crystal, space group, case, functional, remark, E_surf [J/m^2]
MgSc6Cu5(010), "Cmmm, orthorhombic", 20.8 Å film, MACE-MPA-0 (machine-learned potential), -, 1.16
Ca2NiC2(010), "P-3m1, trigonal", 4.4 Å film, DFT-HSE06, doubtful: it includes the strain energy of another functional's geometry, 0.54